Computed values

HfPoS (P3m1) was studied in r2SCAN+rVV10, where its C_abs/V of a small sphere in water (400–700 nm) equals 19 μm²/μm³ and its C_abs/V of a small sphere in water (700–1350 nm) equals 3.0 μm²/μm³.

Pd₅Pt₄Si₄ (palladium platinum silicide) (I4/m) was studied in DFT (r2SCAN), where its C_abs/V of a small sphere in water (400–700 nm) equals 18 μm²/μm³ and its C_abs/V of a small sphere in water (700–1350 nm) equals 4.6 μm²/μm³.

Within DFT (r2SCAN), Ba₂Pt₆InAl intermetallic (R3̄m) is found to have a C_abs/V of a small sphere in water (400–700 nm) of 17 μm²/μm³ and a C_abs/V of a small sphere in water (700–1350 nm) of 4.6 μm²/μm³.

CaAg4Au4 (I4/mmm) was studied in DFT (r2SCAN), where its C_abs/V of a small sphere in water (400–700 nm) equals 37 μm²/μm³ and its C_abs/V of a small sphere in water (700–1350 nm) equals 3.2 μm²/μm³.

ScTiFeCo intermetallic (F4̄3m) was studied in DFT (r2SCAN), where its C_abs/V of a small sphere in water (400–700 nm) equals 9.7 μm²/μm³ and its C_abs/V of a small sphere in water (700–1350 nm) equals 4.4 μm²/μm³.

HfZrNi2Cu2Al2 (P-4m2) was studied in DFT (r2SCAN), where its C_abs/V of a small sphere in water (400–700 nm) equals 14 μm²/μm³ and its C_abs/V of a small sphere in water (700–1350 nm) equals 5.8 μm²/μm³.

TaCrMn₄ intermetallic (F4̄3m) was studied in DFT (r2SCAN), where its C_abs/V of a small sphere in water (400–700 nm) equals 11 μm²/μm³ and its C_abs/V of a small sphere in water (700–1350 nm) equals 3.4 μm²/μm³.

Within DFT (r2SCAN), Zr₂Ti₂C₃ (zirconium titanium carbide) (C2/m) is found to have a C_abs/V of a small sphere in water (400–700 nm) of 14 μm²/μm³ and a C_abs/V of a small sphere in water (700–1350 nm) of 6.6 μm²/μm³.

Within DFT (r2SCAN), SrLa5 (P4/mmm) is found to have a C_abs/V of a small sphere in water (400–700 nm) of 18 μm²/μm³ and a C_abs/V of a small sphere in water (700–1350 nm) of 3.9 μm²/μm³.

Ca4In3Ga (P4/mmm) was studied in DFT (r2SCAN), where its C_abs/V of a small sphere in water (400–700 nm) equals 24 μm²/μm³ and its C_abs/V of a small sphere in water (700–1350 nm) equals 5.8 μm²/μm³.

Within DFT (r2SCAN), La₃Zn₃Al₈ intermetallic (Immm) is found to have a C_abs/V of a small sphere in water (400–700 nm) of 11 μm²/μm³ and a C_abs/V of a small sphere in water (700–1350 nm) of 3.8 μm²/μm³.

Within r2SCAN+rVV10, NiZrSnS3 (Cmcm) is found to have a C_abs/V of a small sphere in water (400–700 nm) of 12 μm²/μm³ and a C_abs/V of a small sphere in water (700–1350 nm) of 1.5 μm²/μm³.